Simulation summary

intergranular diffusion of oxygen along the Σ3(112)[1-10] symmetrical tilt boundary of bcc tantalum was studied in RPBE (remark: the same calculation in r2SCAN missed its lab check), where its O interstitial migration barrier along [1-10] equals 1.29 eV and its O interstitial migration barrier along [11-1] equals 1.27 eV.
SiH2I2* → SiHI2* + H* on I-precovered, Si-terminated Mo3Si(110) (5.9 I/nm²) (simulation cell of 1.35 nm² in the surface plane) was studied in rev-vdW-DF2 (remark: this method missed its lab check on clean surfaces' barriers; the layer rearranges into a higher form than its reference, and a lower one may exist; any barrier to entering the layer is left out), where its saddle-point energy with respect to the gaseous reactant equals 0.56 eV.
the reaction HI* → H* + I* on Al-terminated Al3Ta(110) precovered with 6.5 I per nm² (1.4 nm² cell) was studied in r2SCAN+rVV10//rev-vdW-DF2 (remark: the same calculation in rev-vdW-DF2 missed its lab check on clean surfaces' barriers; the layer has a lower arrangement that the search missed), where its activation barrier relative to the adsorbed reactant equals 0.74 eV and its saddle-point energy with respect to the gaseous reactant equals 0.46 eV.
the aqueous conversion of [Te(PO4)(OH)5]²⁻ (octahedral, singlet, ligand bound by 1 phosphoryl O) to [TeO(HPO4)(OH)4]²⁻ (octahedral, singlet, ligand bound by 1 phosphoryl O, protonated at phosphoryl O) (balanced by liquid water; ligand, in any protonation state: phosphate) was studied in r2SCAN-D4/SMD//B3LYP-D4 with no outer waters (remark: not checked against measurements), where its Gibbs energy change under standard-state conditions at 25 °C equals -6.3 kJ mol⁻¹.
the pre-reaction complex of the gas-phase protolysis Ga(CH3O)2F + CH3OH → Ga(CH3O)3 + HF (singlet spin state) was studied in PW6B95-D3(BJ)//ωB97X-D3(BJ) (remark: not checked against measurements), where its ΔH(298 K) relative to separated reactants equals -81.5 kJ mol⁻¹.
SiH2Cl adsorbed on Ni-terminated δ-Ni2Si(100) (axes b < a < c) precovered with 5.7 CO per nm² (1.05 nm² cell) was studied in rev-vdW-DF2 (remark: the layer rearranges into a higher form than its reference, and a lower one may exist), where its net charge of the adsorbed species by Bader analysis equals 0.11 e, its work function shift upon adsorption equals 0.01 eV and its highest harmonic wavenumber of the adsorbate equals 2167 1/cm.
A Bi dopant on a Zr site in monoclinic zirconium(IV) oxide [P2_1/c] (charge 0, spin 1/2, about C1 symmetry, nucleus: Zr with 7 O at 2.05 to 2.28 Å, 3.95 Å from the atom with the most spin) was studied in r2SCAN on HSE06 geometries (remark: this charge is never the stable one; the isotropic part is numerically unsure by about 3 MHz; the isotropic part lacks core polarization; in a test radical the isotropic part was over 25% off the all-electron value), where its isotropic hyperfine parameter a for zirconium-91 equals -3.42 MHz.
Within HSE06, V_O + 2 H near the a-ZrO2/a-SiO2 interface (distance from interface 1 into the amorphous ZrO2: 0.3 Å) (remark: one site in one model; a metastable level; the passivant doesn't stay bonded at the defect; the defect moves or rebonds away from this site; this method missed its lab check) is found to have a (+3/+2) charge transition level above the VBM of amorphous ZrO2 of 1.60 eV.
The etch step (*Si)(*SiH)2SiH + Cl2(g) → (*SiH)2SiHCl + *SiCl (Cl2 breaking the Si-Si back bond) on slab of Si(110) whose top-layer atoms are each capped with one H (periodic slab with a lateral area of 1.25 nm²) was studied in r2SCAN+rVV10, where its r(Si–Cl) of the shorter new bond in the product equals 2.08 Å and its product Si-Cl bond length, longer of two newly formed bonds equals 2.10 Å.
Within r2SCAN+rVV10, the etch step (*Cl)(*O)(*OH)2AlCl2 → the surface without it + AlCl3(g) (AlCl3 leaving; once the site has reacted with 3 HCl) on bare a-Al2O3 (at the Al that starts bonded to O at 1.87, O at 1.94, O at 1.99, Cl at 2.25, Cl at 2.35 and Cl at 2.43 Å, whose 1.94 Å bond breaks, whose 1.87 Å bond breaks, whose 1.99 Å bond breaks, 1.11 nm² cell) (remark: not checked against measurements; one patch of a glass that a learned potential made) is found to have a rxn energy (to sep. products) of 2.71 eV and a desorption energy of the gas-phase product of 2.49 eV.
the gas-phase dissociation Mg(NH2)(NHtBu) → Mg(NHtBu) + NH2 was studied in CCSD(T)//ωB97X-D3(BJ) (remark: not checked against measurements), where its energy required to break the bond at T = 0 K equals 3.64 eV.
A freestanding 1.12-nm-thick (101)-oriented thin film of CuAl2 (copper dialuminide) [I4/mcm] (18 atomic planes, both sides ending in Al 0.34 Å above the adjacent Cu plane as cut, ordered F overlayer adsorbed on the upper side at 4.3 atoms nm⁻², current in the [010] direction at 300 K) was studied in RPBE on rescaled r2SCAN geometries (remark: not checked against measurements; for the clean film: partly reconstructed from the ideal cut), where its G_bal/G_bal,clean along the same crystal direction equals 0.813.
Within r2SCAN+rVV10, single Mg atom on free-standing ML 1H-WSe2 with a pair of nearest-neighbour vacant Se columns (remark: not checked against measurements; a trap on the path costs more to leave; leaving the opening costs more) is found to have a through-sheet diffusion barrier from where the atom lands of 1.60 eV.
H2O* + Cl* → HCl* + OH* on Ir(111) predosed to 7.8 Cl per nm² (simulation cell of 1.03 nm² in the surface plane) was studied in rev-vdW-DF2 (remark: not checked against measurements; the layer rearranges into a higher form than its reference, and a lower one may exist; the search may have missed a lower arrangement of the layer), where its surface reaction energy ΔE, each adsorbate in its own cell equals 1.15 eV.
Within HSE06-D3(BJ)//r2SCAN+rVV10, the ligand transfer F* + SiCl4 → Cl* + SiFCl3, which hands Cl to a top Al atom (originally bonded to 5 F; already with 1 Cl in place of as many F) on α-AlF3(01-12) at its fivefold site (1.92 nm² cell) (remark: not checked against measurements; other bonds change too; the ligand ends on another atom) is found to have a ΔEr from isolated reactants to desorbed products of -0.19 eV and a product desorption energy of -0.07 eV.
The band of the O-H stretch of weakly hydrogen-bonded OH bonded to Si (the lower in wavenumber of 2 such; 2 modes per cell) at the reacting site before the step O-HfCl3* + Me2NNH2 → O-HfCl2(NHNMe2)* + HCl (earlier: HfCl4 binds at O-H and loses Cl as HCl) on α-cristobalite SiO2(101) with 4.9 single silanols per nm² (1.6 nm² cell) was studied in rev-vdW-DF2, where its d_avg of the bonds involved in the stretching mode equals 0.979 Å.
gaseous InH2Ph (name: dihydrido(phenyl)indium) was studied in binary-encounter-Bethe (BEB) theory on G0W0 levels//ωB97X-D3(BJ) (remark: this method missed its lab check), where its maximum total ionisation cross section by electron impact equals 19.4 Å².
The reaction H(g) + H* → H2(g) (abstraction by a radical) at a surface Si atom at a step's edge on H-covered 4H-SiC(000-1) with bilayer steps (2.62 nm² cell) was studied in HSE06-D3(BJ)//r2SCAN+rVV10 (remark: r2SCAN+rVV10 missed its lab check on barriers; no saddle was found), where its overall activation energy, largest rise from any state to a later one, with desorption included equals 0.09 eV.
gaseous Te(tBu)Cl (name: (tert-butyl)chlorotellurium) was studied in ωB97M-V//ωB97X-D3(BJ), where its Te 5p component of the MO hosting the attached electron after geometry relaxation of the anion equals 69 %, its Cl 3p component of the MO hosting the attached electron after geometry relaxation of the anion equals 25 % and its RMS radius of the excess-electron orbital in the relaxed anion equals 2.1 Å.
A surface Zn atom (bonded to 2 F and 2 O, and to Br of the adsorbate; 2.6 Å below the adsorbate-free surface's top heavy atom) beside reacted HBr (split into Br (on Zn) and H (on O)) on ZnO(10-10) (wurtzite), fluorinated, 11.9 F per square nanometre (adsorbed at a surface density of 0.75 × 10¹⁴ per cm²) was studied in r2SCAN on r2SCAN+rVV10 geometries (remark: the surface is metastable, as it has a lower form; other products may be lower), where its Zn Bader charge (ground state) equals 1.35 e and its Bader atomic charge q(Zn) in the core-hole final state, hole charge counted equals 1.93 e.
Within r2SCAN molecular dynamics, the recoil ejection of O from the surface of fluorinated bixbyite Y2O3(111), with 3.1 bridging F per nm² (kick along the outward normal to the O atom, which has 4 O-Y bonds to the surface and lies 1.78 Å below the highest atom, 1.94 nm² cell at 0 K) (remark: not checked against measurements) is found to have an estimated outward kinetic energy Ek retained by the oxygen atom after ejection by a recoil of 12.23 eV of 0.63 eV and an estimated outward kinetic energy Ek retained by the oxygen atom after ejection by a recoil of 14.09 eV of 2.68 eV.
Within rev-vdW-DF2, the reaction ZrCp2Cl2* + AlI3* → ZrCp2Cl* + AlClI3* on Al-terminated D023-ZrAl3(110) (remark: this method missed its lab check; a lower minimum lies just before the saddle; only an estimate, as no saddle converged; further bonds break past the saddle; the top lies below the separated reactants or products) is found to have an Ea relative to separately adsorbed reactants of 0.46 eV.
Within optB86b-vdW on r2SCAN geometries, vacancy-assisted Be migration in NiAl (nickel monoaluminide) [Pm-3m] (Ni-site species + V_Ni pair, chemical-potential range cut off by elemental precipitation or spontaneous vacancies, stability against other compounds not imposed) (remark: the same calculation in r2SCAN missed its lab check; an upper bound; diffusion in real samples may be far faster) is found to have a diffusion activation energy at the equilibrium vacancy concentration under Ni-rich conditions of 3.33 eV and a diffusion activation energy at the equilibrium vacancy concentration under Al-rich conditions of 2.27 eV.
CH3CH(CH3)NCHCHNC(CH2)CH3 adsorbed on Ni/Si-terminated NiSi(010) (axes b < a < c) was studied in detailed balance with unit sticking on rev-vdW-DF2 (remark: this method missed its lab check on binding energies), where its log10 of the rate constant for desorption in s⁻¹ at 200 °C equals -22.4, its log10 of the rate constant for desorption in s⁻¹ at 300 °C equals -14.8 and its log10 of the rate constant for desorption in s⁻¹ at 400 °C equals -9.5.
A Cl atom (bonded to Si of the surface; one of 2 alike) of reacted SiCl4 (split into Cl2Si (on N) and 2 × Cl (on Si)) on clean (10-10) surface of β-Si3N4 (adsorbed at a surface density of 0.76 × 10¹⁴ per cm²) was studied in PBEsol ΔSCF on r2SCAN+rVV10 geometries (remark: its lab check passed, but had no case like this; other products may be lower), where its Cl 2p3/2 core ionization energy (relative to the vacuum level of the surface with no adsorbate, calibrated using one experimental peak) equals 205.26 eV.
A surface O atom (bonded to 2 Hf, and to C of the adsorbate; 0.2 Å above the adsorbate-free surface's top heavy atom; one of 2 alike) beside intact adsorbed CoCp(CO)2 on clean (001)-oriented monoclinic HfO2 surface (adsorbed at a surface density of 0.95 × 10¹⁴ per cm²) was studied in r2SCAN+rVV10 (remark: the surface is metastable, as it has a lower form; a bond of the surface opens), where its O-Hf bond length (min) equals 2.15 Å, its maximum O–Hf bond length equals 2.34 Å and its d(O–C_ads) equals 1.34 Å.
Within RPBE on rescaled r2SCAN geometries, an additional C atom in a-Ta50C25N25 (single-cell result, most stable binding site, local environment Ta 2.07, 2.28, 2.31, 2.35, 2.44 Å, without zero-point energy) (remark: not checked against measurements; a most stable site has a host atom moved to another place, and a lower one may have been missed; a learned potential made the glass) is found to have a solution energy at the most stable site per atom, relative to diamond of -0.09 eV.
Within ωB97M-V/SMD//B3LYP-D4 with 12 explicit outer waters and a learned potential's vibrations, the aqueous conversion of [Ce(C6H4O2)2(OH)(H2O)]²⁻ (octahedral, doublet, ligand bound by 4 phenolic O) to [Ce(C6H4O2)2(OH)(H2O)]²⁻ (pentagonal pyramidal, doublet, ligand bound by 4 phenolic O) (ligand, in any protonation state: catecholate) (remark: not checked against measurements; unsure by about 10 kJ/mol) is found to have a Gibbs energy change under standard-state conditions at 25 °C of 15.0 kJ mol⁻¹.
The reaction O(surface) + 2 HBr(g) → 2 Br(surface) + H2O(g) on SrTiO3(001) (tetragonal, TiO2-terminated), starting from the bare surface, with 5.0 O per square nanometre exchanged for 2 Br apiece (lateral cell area of 1.21 nm²) was studied in r2SCAN+rVV10 (remark: not checked against measurements; a rebuilt layer, which a real surface needn't reach), where its cumulative average reaction energy up to this coverage, starting from zero equals -1.48 eV and its mean reaction energy between 2.5 nm⁻² and this coverage equals -0.94 eV.
Within G0W0@ωB97X-D3(BJ)//ωB97X-D3(BJ), gaseous Hf(allyl)(NMe2)3 (name: (allyl)tris(dimethylamido)hafnium) (remark: not checked against measurements) is found to have a binding energy of the occupied level numbered 13 from the HOMO, degenerate sets counted once of 14.6 eV, a binding energy of the occupied level numbered 14 from the HOMO, degenerate sets counted once of 15.0 eV, a binding energy of the occupied level numbered 15 from the HOMO, degenerate sets counted once of 15.3 eV, a binding energy of the occupied level numbered 16 from the HOMO, degenerate sets counted once of 15.7 eV, a binding energy of the occupied level numbered 17 from the HOMO, degenerate sets counted once of 16.1 eV and a binding energy of the occupied level numbered 18 from the HOMO, degenerate sets counted once of 18.4 eV.
the reaction Rh(CH3C(O)CHC(CH2)O)(acac)2* → Rh(acac)2* + CH3C(O)CHC(CH2)O* on Rh(111) precovered with 23.5 B per nm² (1.57 nm² cell, acac: acetylacetonate) was studied in rev-vdW-DF2 (remark: this method missed its lab check on clean surfaces' barriers; the surface itself rearranges; the layer rearranges into a higher form than its reference, and a lower one may exist; the layer has a lower arrangement that the search missed; counts from the reactant's rearranged layer; the search may have missed a lower arrangement of the layer), where its reverse activation energy relative to the separately adsorbed products equals 3.62 eV.
Within DD-PBE0 on HSE06 geometries, the Li-Si pair (Li_Ga–Si_Ga) in beta-gallium sesquioxide (charge 0, spin 1/2, on the Ga site with 4 O at a mean 1.84 Å and the Ga site with 4 O at a mean 1.84 Å, about C1 symmetry, nucleus: Si with 4 O at 1.60 to 1.67 Å, part of the defect, 4.64 Å from the atom with the most spin) (remark: the isotropic part lacks core polarization) is found to have an isotropic part of the ²⁹Si hyperfine tensor of 0.10 MHz and an axial spin-dipolar term b of the ²⁹Si A-tensor (A∥ = a_iso + 2b) of -0.13 MHz.